Relaxed structures from a DFT study of SiH3CH3 adsorbed on Si-terminated tetragonal MoSi2(112) precovered with 8.1 Cl per nm²

They can include metastable forms and reference structures, such as a clean host or a free molecule. Learned potentials proposed many of the starting structures, and made any amorphous part.

A slab (CCl10H6Mo24Si61), relaxed in rev-vdW-DF2 with the first 48 atoms held:
102
Lattice="12.8556 0 0 -3.222 9.6417 0 0 0 27.5" pbc="T T F"
Si 3.178 3.18 6
Si 9.606 3.18 6
Si -0.039 6.394 6
Si 6.389 6.394 6
Si 3.172 9.608 6
Si 9.6 9.608 6
Si 5.609 2.397 6.673
Si 12.036 2.397 6.673
Si 2.392 5.611 6.673
Si 8.82 5.611 6.673
Si -0.825 8.825 6.673
Si 5.603 8.825 6.673
Mo 1.581 1.583 7.321
Mo 8.009 1.583 7.321
Mo 4.793 4.797 7.321
Mo 11.22 4.797 7.321
Mo 1.576 8.011 7.321
Mo 8.004 8.011 7.321
Si 3.982 0.769 7.968
Si 10.41 0.769 7.968
Si 0.765 3.983 7.968
Si 7.193 3.983 7.968
Si 3.977 7.197 7.968
Si 10.404 7.197 7.968
Si 3.196 3.199 8.641
Si 9.624 3.199 8.641
Si -0.02 6.413 8.641
Si 6.407 6.413 8.641
Si 3.191 9.627 8.641
Si 9.619 9.627 8.641
Mo 5.597 2.385 9.289
Mo 12.024 2.385 9.289
Mo 2.38 5.599 9.289
Mo 8.808 5.599 9.289
Mo -0.836 8.813 9.289
Mo 5.591 8.813 9.289
Si 1.57 1.571 9.937
Si 7.997 1.571 9.937
Si 4.781 4.785 9.937
Si 11.209 4.785 9.937
Si 1.564 7.999 9.937
Si 7.992 7.999 9.937
Si 4 0.787 10.609
Si 10.428 0.787 10.609
Si 0.784 4.001 10.609
Si 7.212 4.001 10.609
Si 3.995 7.215 10.609
Si 10.423 7.215 10.609
Mo 3.197 3.193 11.238
Mo 9.602 3.195 11.231
Mo 3.183 9.618 11.222
Mo -0.025 6.404 11.268
Mo 6.406 6.39 11.281
Mo 9.607 9.612 11.272
Si 5.615 2.369 11.88
Si 2.41 5.604 11.865
Si 8.755 5.659 11.888
Si -0.822 8.824 11.873
Si 5.58 8.831 11.894
Si 12.003 2.379 12.037
Si 8.02 1.61 12.533
Si -1.455 4.741 12.565
Si 1.609 1.611 12.663
Si 4.796 4.771 12.7
Si 1.628 8.051 12.678
Si 8.035 8.025 12.769
Mo 4.013 0.785 13.126
Mo 3.988 7.218 13.107
Mo 10.369 0.798 13.197
Mo 7.226 3.927 13.221
Mo 0.885 4.04 13.177
Mo -2.386 7.233 13.185
Si 3.231 3.107 13.798
Si 0.085 6.399 13.846
Si 6.277 6.678 13.824
Si -3.071 9.553 13.789
Si 9.575 4.839 13.969
Si 2.975 9.338 14.373
Si 5.751 2.194 14.457
Si 9.167 2.599 14.51
Si 2.696 5.516 14.477
Si -0.536 8.713 14.483
Si 5.473 9 14.535
Si 11.77 1.359 15.141
Cl 0.021 3.212 15.434
Cl 6.74 5.266 15.389
Cl 9.796 6.397 15.532
Cl 2.395 8.74 16.316
Cl 5.407 2.477 16.504
Cl 2.839 5.272 16.545
Cl -0.958 8.944 16.519
Cl 8.887 2.596 16.593
Cl 5.722 8.57 16.574
H -0.262 5.885 16.666
Cl 11.82 0.718 17.093
Si -0.289 5.746 18.162
H 10.167 5.109 18.381
H 0.276 4.405 18.503
H 10.373 6.871 18.564
H 0.593 6.804 18.735
C 10.811 5.892 18.809
H 10.799 5.778 19.903

A slab (CCl10H6Mo24Si61), relaxed in rev-vdW-DF2 with the first 48 atoms held:
102
Lattice="12.8556 0 0 -3.222 9.6417 0 0 0 27.5" pbc="T T F"
Si 3.178 3.18 6
Si 9.606 3.18 6
Si -0.039 6.394 6
Si 6.389 6.394 6
Si 3.172 9.608 6
Si 9.6 9.608 6
Si 5.609 2.397 6.673
Si 12.036 2.397 6.673
Si 2.392 5.611 6.673
Si 8.82 5.611 6.673
Si -0.825 8.825 6.673
Si 5.603 8.825 6.673
Mo 1.581 1.583 7.321
Mo 8.009 1.583 7.321
Mo 4.793 4.797 7.321
Mo 11.22 4.797 7.321
Mo 1.576 8.011 7.321
Mo 8.004 8.011 7.321
Si 3.982 0.769 7.968
Si 10.41 0.769 7.968
Si 0.765 3.983 7.968
Si 7.193 3.983 7.968
Si 3.977 7.197 7.968
Si 10.404 7.197 7.968
Si 3.196 3.199 8.641
Si 9.624 3.199 8.641
Si -0.02 6.413 8.641
Si 6.407 6.413 8.641
Si 3.191 9.627 8.641
Si 9.619 9.627 8.641
Mo 5.597 2.385 9.289
Mo 12.024 2.385 9.289
Mo 2.38 5.599 9.289
Mo 8.808 5.599 9.289
Mo -0.836 8.813 9.289
Mo 5.591 8.813 9.289
Si 1.57 1.571 9.937
Si 7.997 1.571 9.937
Si 4.781 4.785 9.937
Si 11.209 4.785 9.937
Si 1.564 7.999 9.937
Si 7.992 7.999 9.937
Si 4 0.787 10.609
Si 10.428 0.787 10.609
Si 0.784 4.001 10.609
Si 7.212 4.001 10.609
Si 3.995 7.215 10.609
Si 10.423 7.215 10.609
Mo 3.197 3.193 11.237
Mo 9.602 3.195 11.23
Mo 3.183 9.618 11.223
Mo -0.025 6.404 11.269
Mo 6.406 6.389 11.281
Mo 9.607 9.612 11.272
Si 5.615 2.369 11.88
Si 2.41 5.604 11.865
Si 8.756 5.657 11.89
Si -0.823 8.824 11.873
Si 5.581 8.831 11.894
Si 12.003 2.38 12.036
Si 8.021 1.61 12.533
Si -1.456 4.741 12.566
Si 1.607 1.61 12.665
Si 4.797 4.77 12.699
Si 1.628 8.051 12.676
Si 8.036 8.024 12.771
Mo 4.013 0.785 13.124
Mo 3.989 7.217 13.107
Mo 10.369 0.798 13.196
Mo 7.227 3.926 13.222
Mo 0.886 4.04 13.177
Mo -2.386 7.233 13.187
Si 3.231 3.104 13.797
Si 0.087 6.401 13.846
Si 6.277 6.678 13.824
Si -3.076 9.555 13.789
Si 9.577 4.842 13.974
Si 2.975 9.336 14.369
Si 5.753 2.191 14.457
Si 9.167 2.599 14.511
Si 2.705 5.508 14.474
Si -0.537 8.716 14.479
Si 5.474 9 14.535
Si 11.768 1.367 15.141
Cl 0.017 3.223 15.435
Cl 6.744 5.267 15.389
Cl 9.813 6.384 15.544
Cl 2.392 8.73 16.313
Cl 5.411 2.47 16.505
Cl 2.864 5.244 16.542
Cl -0.973 8.969 16.51
Cl 8.886 2.596 16.59
Cl 5.721 8.572 16.574
H -0.144 5.969 16.699
Cl 11.816 0.724 17.091
Si -0.338 5.787 18.177
H -0.046 4.356 18.494
H -1.779 6.05 18.473
H 0.556 7.986 18.933
H 1.828 6.743 18.955
C 0.767 6.933 19.168
H 0.599 6.781 20.244

A slab (CCl10H6Mo24Si61), relaxed in rev-vdW-DF2 with the first 48 atoms held:
102
Lattice="12.8556 0 0 -3.222 9.6417 0 0 0 27.5" pbc="T T F"
Si 3.178 3.18 6
Si 9.606 3.18 6
Si -0.039 6.394 6
Si 6.389 6.394 6
Si 3.172 9.608 6
Si 9.6 9.608 6
Si 5.609 2.397 6.673
Si 12.036 2.397 6.673
Si 2.392 5.611 6.673
Si 8.82 5.611 6.673
Si -0.825 8.825 6.673
Si 5.603 8.825 6.673
Mo 1.581 1.583 7.321
Mo 8.009 1.583 7.321
Mo 4.793 4.797 7.321
Mo 11.22 4.797 7.321
Mo 1.576 8.011 7.321
Mo 8.004 8.011 7.321
Si 3.982 0.769 7.968
Si 10.41 0.769 7.968
Si 0.765 3.983 7.968
Si 7.193 3.983 7.968
Si 3.977 7.197 7.968
Si 10.404 7.197 7.968
Si 3.196 3.199 8.641
Si 9.624 3.199 8.641
Si -0.02 6.413 8.641
Si 6.407 6.413 8.641
Si 3.191 9.627 8.641
Si 9.619 9.627 8.641
Mo 5.597 2.385 9.289
Mo 12.024 2.385 9.289
Mo 2.38 5.599 9.289
Mo 8.808 5.599 9.289
Mo -0.836 8.813 9.289
Mo 5.591 8.813 9.289
Si 1.57 1.571 9.937
Si 7.997 1.571 9.937
Si 4.781 4.785 9.937
Si 11.209 4.785 9.937
Si 1.564 7.999 9.937
Si 7.992 7.999 9.937
Si 4 0.787 10.609
Si 10.428 0.787 10.609
Si 0.784 4.001 10.609
Si 7.212 4.001 10.609
Si 3.995 7.215 10.609
Si 10.423 7.215 10.609
Mo 3.197 3.194 11.239
Mo 9.601 3.195 11.229
Mo 3.183 9.618 11.224
Mo -0.025 6.404 11.264
Mo 6.406 6.39 11.282
Mo 9.607 9.611 11.273
Si 5.616 2.37 11.88
Si 2.412 5.602 11.866
Si 8.756 5.658 11.891
Si -0.823 8.825 11.873
Si 5.581 8.831 11.895
Si 12.003 2.378 12.036
Si 8.02 1.611 12.534
Si -1.459 4.739 12.559
Si 1.608 1.611 12.667
Si 4.796 4.771 12.704
Si 1.63 8.056 12.678
Si 8.038 8.024 12.776
Mo 4.013 0.787 13.126
Mo 3.986 7.217 13.11
Mo 10.37 0.798 13.194
Mo 7.228 3.929 13.22
Mo 0.882 4.04 13.175
Mo -2.384 7.23 13.187
Si 3.227 3.112 13.801
Si 0.088 6.406 13.823
Si 6.276 6.679 13.822
Si -3.07 9.553 13.79
Si 9.582 4.836 13.973
Si 2.981 9.35 14.37
Si 5.74 2.21 14.458
Si 9.165 2.595 14.509
Si 2.669 5.531 14.481
Si -0.532 8.714 14.484
Si 5.475 9.001 14.535
Si 11.767 1.36 15.141
Cl 0.002 3.229 15.446
Cl 6.762 5.278 15.388
Cl 9.858 6.358 15.561
Cl 2.41 8.766 16.32
Cl 5.394 2.501 16.503
Cl -0.936 8.899 16.522
Cl 8.883 2.579 16.587
Cl 2.728 5.292 16.554
Cl 5.726 8.567 16.571
Cl 11.832 0.683 17.077
H -0.484 5.695 17.252
C -0.45 5.821 18.345
H -1.342 6.392 18.644
H 0.437 6.425 18.583
H 0.785 3.361 18.771
H 11.223 3.372 18.891
Si -0.401 4.156 19.211
H -0.328 4.334 20.691
